With DFT (PBE), we obtain for a (111)-oriented surface of cubic NbIr$_3$ (Pm$\bar{3}$m) (film thickness 4.5 Å) a mean nearest-neighbor separation of 2.613 Å, a slab thickness d between the centres of the outermost atoms of 2.109 Å and a closest atom–atom distance of 2.613 Å.
With DFT (PBE), we obtain for a (11$\bar{2}$0)-oriented surface of rhombohedral ordered Ge$_{0.5}$Sn$_{0.5}$S$_{0.5}$Te$_{0.5}$ (R3m) (film thickness 8.3 Å) a mean nearest-neighbor separation of 2.608 Å, a slab thickness d between the centres of the outermost atoms of 6.465 Å and a closest atom–atom distance of 2.473 Å.
With DFT (PBE), we obtain for a (001)-oriented surface of orthorhombic titanium dioxide (Pnma) (film thickness 9.0 Å) a mean nearest-neighbor separation of 1.858 Å, a slab thickness d between the centres of the outermost atoms of 7.720 Å and a closest atom–atom distance of 1.804 Å.
Calculations on a (11$\bar{2}$0)-oriented surface of trigonal ordered Cd$_{0.5}$Zn$_{0.5}$Te (P3m1) (film thickness 6.8 Å) with DFT (PBE) yield a mean nearest-neighbor separation of 2.683 Å, a slab thickness d between the centres of the outermost atoms of 5.029 Å and a closest atom–atom distance of 2.610 Å.
Calculations on a (100)-oriented surface of orthorhombic PtNiGe (Pmmn) (film thickness 4.2 Å) with DFT (PBEsol) yield a mean nearest-neighbor separation of 2.358 Å, a slab thickness d between the centres of the outermost atoms of 3.337 Å and a closest atom–atom distance of 2.295 Å.
Calculations on cubic W$_3$Au (Fm$\bar{3}$m) with DFT (r2SCAN) yield a mean nearest-neighbor separation of 2.770 Å, an a-axis lattice constant of 6.396 Å, an average distance from Au to its 8 nearest neighbors of 2.770 Å and an average distance from W to its 8 nearest neighbors of 2.770 Å.
Calculations on the (100) surface of MoNi3 (Pmmn) (4.1 Å film) with DFT (LDA) yield a mean nearest-neighbor separation of 2.381 Å, a slab thickness d between the centres of the outermost atoms of 2.104 Å and a closest atom–atom distance of 2.360 Å.
Calculations on a (11$\bar{2}$0)-oriented surface of trigonal Sc$_2$CSe (P3m1) (film thickness 3.8 Å) with DFT (PBE) yield a mean nearest-neighbor separation of 2.358 Å, a slab thickness d between the centres of the outermost atoms of 2.217 Å and a closest atom–atom distance of 2.221 Å.
With DFT (PBEsol), we obtain for a (10$\bar{1}$0)-oriented slab of nickel ditelluride (about 10 Å thick, with iodine in place of the outermost tellurium) a mean nearest-neighbor separation of 2.540 Å and a thickness excluding van der Waals radii of 9.223 Å.
With DFT (PBE), we obtain for a (001)-oriented surface of fcc platinum (film thickness 9.9 Å) a mean nearest-neighbor separation of 2.776 Å, a slab thickness d between the centres of the outermost atoms of 7.811 Å and a closest atom–atom distance of 2.770 Å.
With DFT (PBE), we obtain for a (100)-oriented surface of orthorhombic CaSn (Cmcm) (film thickness 4.8 Å) a mean nearest-neighbor separation of 3.028 Å, a slab thickness d between the centres of the outermost atoms of 2.401 Å and a closest atom–atom distance of 2.886 Å.
Calculations on a sheet of BiSbS3 (Cm) (1 layer) with PBE+D3(BJ) yield a mean nearest-neighbor separation of 2.556 Å, a thickness excluding van der Waals radii of 6.605 Å, an a-axis lattice constant of 3.838 Å and a unit-cell parameter b of 14.15 Å.
With DFT (PBEsol), we obtain for a (100)-oriented surface of t-zirconia (film thickness 9.0 Å) a mean nearest-neighbor separation of 2.052 Å, a slab thickness d between the centres of the outermost atoms of 7.298 Å and a closest atom–atom distance of 2.010 Å.
Calculations on a (10$\bar{1}$0)-oriented surface of hexagonal close-packed lead (film thickness 17.9 Å) with DFT (PBEsol) yield a mean nearest-neighbor separation of 3.374 Å, a slab thickness d between the centres of the outermost atoms of 15.30 Å and a closest atom–atom distance of 3.309 Å.
With DFT (PBEsol), we obtain for the (100) surface of WFeCo2P2 (Pmn21) (7.2 Å film) a mean nearest-neighbor separation of 2.228 Å, a slab thickness d between the centres of the outermost atoms of 5.679 Å and a closest atom–atom distance of 2.152 Å.
With DFT (PBE), we obtain for a (110)-oriented surface of tetragonal ordered Hf$_{0.5}$Zr$_{0.5}$C (P4/mmm) (film thickness 7.0 Å) a mean nearest-neighbor separation of 2.281 Å, a slab thickness d between the centres of the outermost atoms of 4.647 Å and a closest atom–atom distance of 2.231 Å.
Calculations on a (110)-oriented surface of tetragonal Hf$_2$MnCo (P4/mmm) (film thickness 4.4 Å) with DFT (PBEsol) (remark: doubtful) yield a mean nearest-neighbor separation of 2.476 Å, a slab thickness d between the centres of the outermost atoms of 2.293 Å and a closest atom–atom distance of 2.475 Å.
With DFT (PBEsol), we obtain for the (100) surface of RbAuS (Cmcm) (9.9 Å film) a mean nearest-neighbor separation of 2.633 Å, a slab thickness d between the centres of the outermost atoms of 6.603 Å and a closest atom–atom distance of 2.301 Å.
Calculations on a sheet of α-V2O5 (Pmmn) (1 layer) with r2SCAN+D3(BJ) yield a mean nearest-neighbor separation of 1.683 Å, a thickness excluding van der Waals radii of 4.316 Å, an a-axis lattice constant of 3.550 Å and a unit-cell parameter b of 11.23 Å.
With DFT (PBEsol), we obtain for a (11$\bar{2}$0)-oriented surface of hexagonal ordered Hf$_{0.5}$Zr$_{0.5}$N (P$\bar{6}$m2) (film thickness 9.4 Å) a mean nearest-neighbor separation of 2.170 Å, a slab thickness d between the centres of the outermost atoms of 7.858 Å and a closest atom–atom distance of 2.065 Å.
With PBE+D3(BJ), we obtain for an ultrathin sheet of rhombohedral Hf$_2$ZrS$_6$ (R$\bar{3}$) (1L) a mean nearest-neighbor separation of 2.543 Å, a thickness excluding van der Waals radii of 2.913 Å and an a-axis lattice constant of 6.273 Å.
With DFT (r2SCAN), we obtain for a (010)-oriented surface of orthorhombic MoGeSi (Fdd2) (film thickness 11.0 Å) a mean nearest-neighbor separation of 2.497 Å, a slab thickness d between the centres of the outermost atoms of 9.220 Å and a closest atom–atom distance of 2.417 Å.
With DFT (PBE), we obtain for a (010)-oriented surface of orthorhombic RhPtO$_4$ (Cmmm) (film thickness 9.7 Å) a mean nearest-neighbor separation of 1.979 Å, a slab thickness d between the centres of the outermost atoms of 8.967 Å and a closest atom–atom distance of 1.925 Å.
With DFT (PBE), we obtain for a (11$\bar{2}$0)-oriented surface of rhombohedral GaAlAsBi (R3m) (film thickness 6.5 Å) a mean nearest-neighbor separation of 2.560 Å, a slab thickness d between the centres of the outermost atoms of 5.138 Å and a closest atom–atom distance of 2.460 Å.
With DFT (PBE), we obtain for the (11-20) surface of Co2Pd (P-3m1) (6.6 Å film) a mean nearest-neighbor separation of 2.421 Å, a slab thickness d between the centres of the outermost atoms of 5.514 Å and a closest atom–atom distance of 2.330 Å.
Calculations on a (010)-oriented surface of orthorhombic TiRuO$_4$ (Cmmm) (film thickness 10.0 Å) with DFT (PBE) yield a mean nearest-neighbor separation of 1.924 Å, a slab thickness d between the centres of the outermost atoms of 9.216 Å and a closest atom–atom distance of 1.824 Å.
Calculations on the (100) surface of SrAuSi3 (I4mm) (6.6 Å film) with DFT (r2SCAN) yield a mean nearest-neighbor separation of 2.646 Å, a slab thickness d between the centres of the outermost atoms of 4.605 Å and a closest atom–atom distance of 2.451 Å.
With DFT (r2SCAN), we obtain for a (100)-oriented surface of tetragonal LaCo$_2$Ge$_2$ (I4/mmm) (film thickness 8.0 Å) a mean nearest-neighbor separation of 2.428 Å, a slab thickness d between the centres of the outermost atoms of 6.416 Å and a closest atom–atom distance of 2.253 Å.
Calculations on the (110) surface of B2 CoAl (Pm-3m) (6.0 Å film) with DFT (PBEsol) yield a mean nearest-neighbor separation of 2.421 Å, a slab thickness d between the centres of the outermost atoms of 4.163 Å and a closest atom–atom distance of 2.388 Å.
Calculations on the (001) surface of LiInO2 (I41/amd) (7.1 Å film) with DFT (PBE) yield a mean nearest-neighbor separation of 2.185 Å, a slab thickness d between the centres of the outermost atoms of 4.862 Å and a closest atom–atom distance of 2.182 Å.
With DFT (PBEsol), we obtain for a (0001)-oriented surface of beta-germanium nitride (film thickness 4.6 Å) a mean nearest-neighbor separation of 1.788 Å, a slab thickness d between the centres of the outermost atoms of 3.837 Å and a closest atom–atom distance of 1.731 Å.
Calculations on a (110)-oriented slab of manganese telluride (about 10 Å thick, with zinc in place of the outermost manganese) with DFT (PBEsol) yield a mean nearest-neighbor separation of 2.756 Å, a thickness excluding van der Waals radii of 7.962 Å and a distance from a substituted site to the nearest host atom in the film of 2.769 Å.